Computed values

[r2SCAN] Mo4Rh3Pt2 [#12]: absorption of a small sphere in water (400 to 700 nm) = 7.5 μm²/μm³, absorption of a small sphere in water (700 to 1350 nm) = 2.8 μm²/μm³
[r2SCAN] TaFe3 [#160]: resistivity times mean free path along worst axis = 18.9 ×10⁻¹⁶ Ω m², spin polarisation of current = -20 %
[r2SCAN] K2Li4AsP [#25]: mean Bader basin volume (K) = 24.9 Å³, mean Bader basin volume (Li) = 4.1 Å³, mean Bader basin volume (As) = 58.1 Å³, mean Bader basin volume (P) = 55.5 Å³
[r2SCAN] Sr3Cu4Zn4 [#71]: colour CIELAB (L*) = 87, colour CIELAB (a*) = -1, colour CIELAB (b*) = 4, colour CIELAB (C*) = 4